First-principles data

TaCl5(ads) on bare monoclinic-phase ZrO2(-111), undissociated, 0.75 molecules/nm²
functional: r2SCAN+rVV10
shortest bond length between an Cl atom of the adsorbate and an Zr atom of the surface: 2.72 Å
shortest bond length between an Ta atom of the adsorbate and an O atom of the surface: 1.88 Å
maximum change in Ta–Cl bond length upon adsorption: 0.210 Å